Q: What does r²SCAN on HSE06 geometries give for Si on La's site next to Y on La's site in hexagonal La2O3 (space group P-3m1) (charge 0, spin 1/2, about Cs symmetry, nucleus: La with 7 O at 2.37 to 2.75 Å, 7.0 Å from the atom with the most spin) (remark: this charge is never the stable one; the isotropic part lacks core polarization)?
A: The ¹³⁹La isotropic hyperfine coupling constant is 11.4 MHz and the ¹³⁹La dipolar hyperfine term A_dip (A∥ = A_iso + 2A_dip) is -0.32 MHz.

Task: estimate the r2SCAN result for the P-P pair (PSi–PSi) in zircon (ZrSiO4) (charge state 0, Cs symmetry) (remark: the structure may be metastable in r2SCAN).
Answer: avg. P–O separation (4 O neighbours, P of the defect nearer to its closest O) 1.540 Å, average P–O bond length (3 bonds) for the defect P atom farther from its nearest O 1.578 Å and net integrated spin magnetization 0 μB

Task: estimate the RPBE//rev-vdW-DF2 result for SiCl3 adsorbed on Si/Ti-terminated Ti5Si3(0001) (remark: the same calculation in rev-vdW-DF2 missed its lab check; the program warned about an electronic state).
Answer: reaction energy to form it from the gases HCl, SiH4 and H2 -3.64 eV

Q: What does r²SCAN molecular dynamics give for the recoil ejection of O from the surface of rutile-phase TiO2(110), bare (primary knock-on atom O in the topmost position, 2 O–Ti bonds to the slab, directed along the normal toward vacuum, 1.15 nm² cell, 0 K) (remark: not checked against measurements)?
A: The threshold recoil energy Eth is 8.65 eV and the threshold recoil energy normalized to the frozen-atom removal energy is 1.06.

Task: estimate the HSE06 on r²SCAN geometries result for an In atom (bonded to 5 O; 3.39 Å from the defect) at an O vacancy holding two H (charge 0; as two H on metals; the missing O was bonded to 1 In, 1 Ga and 1 Zn; nearest metals Zn at 2.1 Å, Ga at 2.2 Å, In at 2.6 Å, Ga at 2.8 Å and Zn at 3.1 Å) in amorphous In-Ga-Zn-O (In:Ga:Zn = 1:4:1) (remark: such values missed their lab check, which had only other elements; a learned potential made the glass).
Answer: C_Q (e²qQ/h) of ¹¹⁵In 332 MHz

Q: What does r²SCAN+rVV10 give for Pd_6/ML-MoTe2 (ML = monolayer) (lowest-energy isomer identified, without surface reaction) (remark: this method missed its lab check; rests on an intact structure that is metastable against reacting with the surface)?
A: The splitting energy into 4-atom + 2-atom adsorbed clusters is 0.96 eV and the splitting energy into 3-atom + 3-atom adsorbed clusters is 0.75 eV.

Task: estimate the r²SCAN + Landauer transport result for Ni at the Σ13(510)[001] symmetric tilt GB in bcc Mo (interstitial solute, 3.95×10¹⁴ atoms/cm²) (remark: this method missed its lab check on pure metals' clean boundaries; may not be converged).
Answer: ΔγGB (specific resistance change from the clean GB) 0.028 fΩ m², resistance-area product 0.616 fΩ m², average probability of electron reflection 43.2 % and area-normalised Landauer conductance, G/A 0.7018 ×10¹⁵ S/m²

Task: estimate the rev-vdW-DF2 result for the band of the O-H stretch of weakly hydrogen-bonded OH bonded to Si (the higher in wavenumber of 2 such; 2 modes per cell) at the reacting site after the step O-MoOCl3* + H → O-MoOCl2* + HCl (earlier: MoOCl4 binds at O-H and loses Cl as HCl) on α-cristobalite SiO2(101) with a single-silanol density of 4.9 nm⁻² (cell area 1.6 nm²) (remark: such values missed their lab check in r2SCAN+rVV10; the product may have lower forms).
Answer: intensity-weighted harmonic frequency ΣI_iω_i/ΣI_i 3610 cm⁻¹

Task: estimate the r²SCAN+rVV10 result for NH2 on mixed Cl/NH-terminated β-Si3N4(0001), 6.0 Cl and 6.0 NH per nm² (molecularly adsorbed at 0.67 per nm²) (remark: at best metastable, as a reacted form is lower in r2SCAN+rVV10).
Answer: Q_Bader(adsorbate), net -0.03 e, vacuum level shift upon adsorption -0.25 eV and adsorbate spin magnetic moment from Hirshfeld partitioning (absolute value) 0.91 μB

Q: What does HSE06 + one-dimensional multiphonon theory give for the vacancy-Ga pair (VIn–GaZn) in InGaZnO4 (indium gallium zinc oxide) (space group #10) (cation-ordered structure, In site coordinated by 6 O, average distance 2.19 Å, total magnetic moment 2 μB for q = +2 and 1 μB for q = +1) (remark: the same atoms are lower as another defect; from an extrapolated curve; other routes probably dominate; such values missed their lab check badly, and real capture can be far faster)?
A: The direct multiphonon electron capture cross-section at room temperature, charge state +2 is 7.1e-18 cm², the direct multiphonon electron capture cross-section at 150 K, charge state +2 is 9.2e-19 cm², the direct multiphonon electron capture cross-section at 450 K, charge state +2 is 3.7e-17 cm², the electron capture coefficient Cn at room temperature by direct multiphonon capture, initial charge state +2 is 1.7e-10 cm³/s and the Eσ for electron capture near 300 K, initial charge state q = +2 is 0.10 eV.

Q: What does HSE06 give for Rh on Ge's site in Ge4SeS3 (space group P-1) (an ordered alloy, on the 2i site with 2 S + 1 Se neighbours at a mean 2.48 Å) (remark: a lower state may be missing; less sure for a partly filled d or f shell)?
A: The (1+/0) defect level above the top of the valence band is 0.38 eV, the (1+/0) defect level below the bottom of the conduction band is 1.26 eV, the (0/1-) defect level above the top of the valence band is 0.82 eV and the (0/1-) defect level below the bottom of the conduction band is 0.82 eV.

Q: What does HSE06 give for a Ta dopant on an Al site (TaAl) in α-Al2O3 (charge -3, spin 1/2, about C1 symmetry, nucleus: Al with 4 O at 1.80 to 2.12 Å, 2.67 Å from the atom with the most spin) (remark: this charge is never the stable one; the isotropic part lacks core polarization)?
A: The smallest-magnitude principal value of the ²⁷Al hyperfine tensor is 8.93 MHz, the intermediate-magnitude principal value of the ²⁷Al hyperfine tensor is 15.5 MHz and the largest-magnitude principal value of the ²⁷Al hyperfine tensor is 34.2 MHz.